Cu$_{2}$La$_{2}$O$_{5}$ [No. 55] | AM05 | electronic DOS in a window of about ±0.4 eV centered on the Fermi energy 0.246 states/eV per atom